r2SCAN on HSE06 geometries predicts that Si on Ga's site next to a vacancy of P in zinc-blende GaP (F-43m) (charge -1, spin 1/2, about C1 symmetry, nucleus: P with 4 Ga at 2.35 to 2.39 Å, 2.39 Å from the atom with the most spin) (remark: a lower, rearranged state exists; the isotropic part lacks core polarization) has an isotropic ³¹P hyperfine coupling constant of 133 MHz and a ³¹P anisotropic hyperfine coupling constant b (A∥ = a + 2b) of 15.5 MHz.
HSE06 gives interstitial Ni (Ni<sub>i</sub>) diffusion in cubic BN (F-43m, no. 216) (path: the lowest for long-range travel, charge +2) (remark: a rival form or path lies close; not checked against measurements) a lowest eigenvalue of the saddle-point elastic dipole tensor relative to the orientation-averaged ground state (positive for lattice expansion) of -13.6 eV, a middle principal value of the elastic dipole difference between the transition state and the orientational average of the ground state, positive for expansion of 7.2 eV and a max. principal value of the migration dipole tensor, transition state minus orientational average of the ground state (> 0 for expansion) of 18.6 eV.
PBEsol gives the band of the skeletal bend at C bonded to Mo and O (mixed with the skeletal bend at Mo bonded to five C and four Cu; the highest in wavenumber of 3 such; 3 modes per cell) at the reacting site after the step Mo(CO)6 → Mo(CO)5* + CO* on clean Cu(111) (0.9 nm² cell) (remark: not checked against measurements; the product may have lower forms) an absolute IR intensity A per cell (E-field perpendicular to the surface) of 56 km/mol.
rev-vdW-DF2//r2SCAN+rVV10 gives the etch step (*O)SiF3 + H(g) → *O• + SiHF3(g) (H• breaking the last Si-O back bond, from the Si side; once the site has reacted with 2 HF) on F-covered amorphous SiO<sub>2</sub> (4.1 F atoms/nm²) (at a site where one Si atom starts bonded to F at 1.56, F at 1.57, F at 1.57, O at 1.60 Å, 1.45 nm² cell) (remark: not checked against measurements; one patch of a glass that a learned potential made; one site of one small amorphous model; other bonds change too; the surface is metastable, as it has a lower form) a ΔE<sub>r</sub> from isolated reactants to desorbed products of 1.93 eV, an energy change from the separated reactants to the products as adsorbed, desorption not included of 1.51 eV and an E<sub>des</sub>(product) of 0.43 eV.
harmonic transition-state theory on rev-vdW-DF2 gives the reaction Co(CO)3(NO)* → Co(CO)3* + NO* on Co/Si-terminated CoSi(100) precovered with 4.3 I per nm² (1.17 nm² cell) (remark: this method missed its lab check on clean surfaces' barriers; the surface itself rearranges; an adsorbed state may be short-lived; may be too fast, as any rise to the separated fragments isn't counted) a lg(k<sub>fwd</sub>/s⁻¹) at 200 °C of 7.6, a lg(k<sub>fwd</sub>/s⁻¹) at 300 °C of 8.7 and a lg(k<sub>fwd</sub>/s⁻¹) at 400 °C of 9.4.
r2SCAN+rVV10 predicts that an unsupported 6-cation-layer Hf<sub>0.5</sub>Zr<sub>0.5</sub>O<sub>2</sub> (111) slab cleaved from the monoclinic P21/c phase (Hf and Zr in alternate planes, bare, doped with 2 Y for Hf and 1 O vacancy per 49 Å² cell, dopants in the outermost cation layer) (remark: this method missed its lab check) has an Y segregation energy relative to the slab centre (negative if favourable) of -1.035 eV per Y.
ωB97M-V//ωB97X-D3(BJ) gives the reactant complex of the gas-phase abstraction Rh(EtCp)(CO)2 + NH2 → Rh(cyclo[C(CH2CH2)CHCHCHCH])(CO)2 + NH3 (doublet) (remark: not checked against measurements) an enthalpy minus the summed enthalpies of the isolated reactants, all at 298 K of -10.2 kJ/mol.
r2SCAN predicts that the Cr interstitial (Cr<sub>i</sub>) in orthorhombic perovskite PbZrO<sub>3</sub> (Pbam, no. 55) (remark: this charge state isn't settled) has a closest chromium–oxygen distance, charge state -2 of 2.03 Å and a closest chromium–oxygen distance, charge state -4 of 2.04 Å.